{"compound": "Ga8As7Sb", "space_group": "#121", "method": "GW (G0W0 from r2SCAN)", "calculated band gap [eV]": 1.33}
{"compound": "TiZnCu2S2Se2", "space_group": "#5", "method": "HSE06 hybrid DFT", "calculated band gap [eV]": 1.49}
{"compound": "NbS2 (niobium(IV) sulfide)", "space_group": "#166", "system": "+4.5% uniaxial strain along [1-100]", "method": "HSE06+D3(BJ)", "calculated band gap [eV]": 0.00, "expt.": "unstrained NbS2 (phase not stated): band gap = 0 eV (a metal, no gap)"}
{"compound": "Ag3SO4F", "space_group": "#215", "system": "-2.4% biaxial strain in the (001) plane", "method": "HSE06 hybrid DFT", "calculated band gap [eV]": 2.54}
{"compound": "ReSTe", "space_group": "#186", "method": "r2SCAN+D3(BJ)", "calculated band gap [eV]": 0.00}
{"compound": "Cr2IrSbO8", "space_group": "#65", "system": "+1.5% uniaxial strain along [001], other dimensions held", "method": "r2SCAN meta-GGA", "remark": "doubtful", "calculated band gap [eV]": 0.00}
{"compound": "C2H12Ga2N2", "space_group": "#14", "system": "at 2 GPa", "method": "rVV10", "calculated band gap [eV]": 4.47}
{"compound": "Ti4S5Te3", "space_group": "P3m1", "method": "HSE06+D3(BJ)", "calculated band gap [eV]": 0.00}